A (100) slab of Ni7Si (space group P4332) was studied in r2SCAN meta-GGA, where its surface energy equals 2.42 J/m2.

Within r2SCAN meta-GGA, a (301) slab of Rb2CaSiO4 (space group I-4) is found to have a surface energy of 0.72 J/m2.

A (110) slab of TiGeO4 (space group P2/c) was studied in r2SCAN meta-GGA, where its surface energy equals 1.15 J/m2.

A (110) slab of digallium trisulfide (space group I-42d) was studied in r2SCAN meta-GGA, where its surface energy equals 0.58 J/m2.

A (101) slab of NiPb (space group P4/nmm) (non-spin-polarized) was studied in r2SCAN meta-GGA, where its surface energy equals 0.25 J/m2.

Within r2SCAN meta-GGA, a (0001) slab of Zr3C2Sb (space group P63/mmc) is found to have a surface energy of 1.49 J/m2.

The (10-13) surface of wurtzite AlSb (space group P63mc) was studied in r2SCAN+rVV10, where its surface energy equals 0.81 J/m2.

A (110) slab of LiTaTeO6 (space group P42nm) was studied in r2SCAN meta-GGA, where its surface energy equals 1.09 J/m2.

Experimentally, TiO2 (rutile, P42/mnm) has a mean surface energy of 2.2 J/m² (anhydrous surface). A (411) slab of titanium(IV) oxide (space group Pbca) was studied in r2SCAN meta-GGA, where its surface energy equals 0.96 J/m2.

Within r2SCAN meta-GGA, a (10-10) slab of Sc3Hf2B4N3 (space group P63mc) is found to have a surface energy of 2.89 J/m2.

A (023) slab of BiW2Se3SBr2Cl (space group C2) was studied in r2SCAN meta-GGA (remark: may be polar), where its surface energy equals 0.39 J/m2.

A (10-11) slab of K2Ni2Si2O7 (space group P-31m) was studied in r2SCAN meta-GGA, where its surface energy equals 0.74 J/m2.

Within r2SCAN+rVV10, a (101) slab of Mg2SnSiP4 (space group I-4) is found to have a surface energy of 1.05 J/m2.

Within r2SCAN meta-GGA, a (111) slab of Pt5Ga3 (space group Pmma) is found to have a surface energy of 1.38 J/m2.

Within r2SCAN meta-GGA, a (10-2) slab of BaLaBiZnO6 (space group Pc) is found to have a surface energy of 1.05 J/m2.

Within r2SCAN+U+rVV10, a (21-30) slab of CuGa3O5 (space group P-6m2) (remark: may be polar) is found to have a surface energy of 1.42 J/m2.

The (001) surface of Cs2ScTiO3N (space group P21/m) was studied in r2SCAN+rVV10, where its surface energy equals 0.21 J/m2.

Within r2SCAN meta-GGA, a (210) slab of ZrBi2 (space group Pnma) is found to have a surface energy of 0.59 J/m2.

A (110) slab of LiSn2Te3 (space group P4/mmm) was studied in r2SCAN+rVV10, where its surface energy equals 0.33 J/m2.

A (112) slab of AcTh2NbO8 (space group I-42m) was studied in r2SCAN meta-GGA, where its surface energy equals 0.99 J/m2.

A (11-21) slab of U2Co3Be (space group P63/mmc) (non-spin-polarized) was studied in GGA-PBEsol, where its surface energy equals 2.68 J/m2.

A (111) slab of TiSi2-type titanium digermanide was studied in DFT-LDA, where its surface energy equals 1.57 J/m2.

Within r2SCAN meta-GGA, a (110) slab of SmPt4In (space group F-43m) is found to have a surface energy of 1.37 J/m2.

A (211) slab of Ca6GeO8 (space group Fm-3m) was studied in r2SCAN meta-GGA, where its surface energy equals 1.38 J/m2.

The (310) surface of cubic perovskite BaNbO3 (space group Pm-3m) was studied in r2SCAN+rVV10, where its surface energy equals 1.70 J/m2.

Within r2SCAN meta-GGA, a (111) slab of WRe7 (space group Fm-3m) is found to have a surface energy of 2.81 J/m2.

Within r2SCAN meta-GGA, a (041) slab of BaPtIn2 (space group Cmcm) is found to have a surface energy of 0.71 J/m2.

Within r2SCAN meta-GGA, a (11-22) slab of MgZn2-type HfAl2 is found to have a surface energy of 1.81 J/m2.

Within r2SCAN meta-GGA, a (10-1) slab of Pd3Bi4 (space group C2/m) is found to have a surface energy of 0.58 J/m2.

A (111) slab of potassium tetrahydridozincate (space group Pnma) was studied in r2SCAN meta-GGA, where its surface energy equals 0.30 J/m2.

Within r2SCAN meta-GGA, a (10-10) slab of MoAlSi (space group P3212) is found to have a surface energy of 2.23 J/m2.

A (11-20) slab of MgSnTaS6 (space group P312) was studied in r2SCAN meta-GGA (remark: perhaps lowered by a distortion), where its surface energy equals 0.10 J/m2.